First-principles data

- hydroxylated monoclinic ZrO2(-111), with 4.5 bridging OH per nm², reaction O-[C3H9Si]* + MoO2Cl2 → O-MoO2Cl* + [C3H9Si]Cl at a full inhibitor layer of (dimethylamino)trimethylsilane (bound by SiMe3(NMe2) + H* → SiC3H9* + C2H7N; 3.0 per nm²), less one molecule per cell,, 1.33 nm² cell: r2SCAN+rVV10 Bader charge on the reacting O atom in the transition state -1.17 e, Bader charge on the reacting Si atom in the transition state 2.88 e, Bader charge on the reacting Mo atom in the transition state 2.66 e, Bader charge on the reacting Cl atom in the transition state -0.74 e
- atomic H adsorbed on Ni/Si-terminated NiSi(111) precovered with 0.6 iPr-dad per nm², 1.54 nm² cell, iPr-dad: 1,4-diisopropyl-1,4-diazabutadiene: rev-vdW-DF2 adsorbate net charge from Bader charge analysis -0.64 e, adsorption-induced work function shift Δφ 0.00 eV, largest harmonic frequency of the adsorbed species 2018 cm⁻¹
- the gas-phase protolysis Ga(C2H5)3 + HCOOH → Ga(C2H5)2(HCOO) + C2H6: ωB97X-D3(BJ) ΔS<sub>rxn</sub> at 298 K and 1 bar -33.3 J/(mol K), zero-point energy correction to the reaction enthalpy 4.2 kJ mol⁻¹
- cyclo[CCCHCHCCCHCH] adsorbed on Al/Ir-terminated IrAl(110): RPBE//rev-vdW-DF2 (remark: the same calculation in rev-vdW-DF2 missed its lab check) formation energy relative to CH<sub>4</sub>(g) and H<sub>2</sub>(g) 12.58 eV
- B-Nb<sub>2</sub>O<sub>5</sub>, Cu<sub>i</sub> center: HSE (remark: a lower state may be missing; a less sure level; less sure for a partly filled d or f shell; a charge may not be stable; the carriers may be the host's own; the host's gap is unsure; this method missed its lab check) (+3/+4) CTL above the VBM 0.18 eV, (+3/+4) CTL below the CBM 3.99 eV
- N-decorated O vacancy near the interface of amorphous Al<sub>2</sub>O<sub>3</sub> on amorphous In<sub>3</sub>GaZn<sub>2</sub>O<sub>8</sub>, z = 0.4 Å into amorphous Al<sub>2</sub>O<sub>3</sub>, with z = 0 at interface 1: HISS (remark: one site in one model; not checked against measurements) energy required to remove the N atom to a free neutral atom at fixed defect charge +1 4.15 eV, energy required to remove the N atom to a free neutral atom at fixed defect charge 0 5.66 eV
- gas-phase reaction NH3 + SiCl(OSiH3)3 → HCl + Si(NH2)(OSiH3)3, second reactant: a molecular model of a chloride; surface modeled: silica: transition-state theory with Eckart tunneling on ωB97M-V//ωB97X-D3(BJ) (remark: not checked against measurements) log10(k<sub>∞</sub>/cm³ molecule⁻¹ s⁻¹) at 100 °C -20.5, log10(k<sub>∞</sub>/cm³ molecule⁻¹ s⁻¹) at 200 °C -19.3, log10(k<sub>∞</sub>/cm³ molecule⁻¹ s⁻¹) at 300 °C -18.4, log10(k<sub>∞</sub>/cm³ molecule⁻¹ s⁻¹) at 400 °C -17.8
- sphalerite-structure GaN:(Mg,Nb) with 4.17 at.% Mg and 2.08 at.% Nb relative to all cations, stress-free, Ga<sub>45</sub>Mg<sub>2</sub>NbN<sub>48</sub> SQS supercell, one configuration: GGA-PBEsol (remark: not checked against measurements) lattice parameter a 4.514 Å
- gaseous CuCp(NCMe), name: (acetonitrile)(cyclopentadienyl)copper: ωB97M-V without VV10//ωB97X-D3(BJ) magnitude of the dipole moment 8.35 D
- Zr-Pt-Al compound ZrPtAl in P-62c, #190, r2SCAN-optimized geometry: LAK + Boltzmann transport with a constant mean free path (remark: the same calculation in r2SCAN missed its lab check; so anisotropic that a polycrystal's value can lie far from the mean) ordinary R<sub>H</sub> at 295 K (H ∥ a, low-field limit, negative if electron-like) 5.03 ×10⁻¹⁰ m³/C, weak-field ordinary Hall constant at 295 K for a c-axis field (positive if hole-like) 15.0 ×10⁻¹⁰ m³/C, ordinary R<sub>H</sub> at 295 K (low-field limit, directional average, negative if electron-like) 8.35 ×10⁻¹⁰ m³/C
- InGaZnO<sub>4</sub> (amorphous, initially bare) after O → S substitution at 12.0 nm⁻², lateral cell area of 1.16 nm²: r2SCAN+rVV10 (remark: a rebuilt layer, which a real surface needn't reach; from a provisional projection; one patch of a glass that a learned potential made; the slab may be too thin) initial-state average ICOHP of the back bonds to O left unbroken, for surface Zn that gains 3 added S neighbors -1.60 eV, back-bond strength as mean ICOHP after modification, intact Zn–O bonds of surface Zn bonded to 3 added S -1.61 eV
- amorphous Ga-Zn oxide (Ga:Zn = 2:1), Ga atom (neighbours O at 1.82, 1.83, 1.84 and 1.90 Å; nearest metal Ga at 3.05 Å; 4.78 Å from the defect) at an O vacancy holding one H (charge 0; as H on metal; the missing O was bonded to 3 Ga; nearest metals Ga at 1.6 Å, Ga at 1.9 Å, Ga at 2.1 Å, Ga at 3.6 Å and Ga at 3.6 Å): HSE06 on r2SCAN geometries (remark: a learned potential made the glass; this form is never the stable one in HSE06) s-channel spin population in the atom's projector augmented-wave sphere 0.003 electrons, atomic p spin population (PAW sphere) 0.002 electrons, d component of the site-projected spin magnetisation (PAW sphere) 0.001 electrons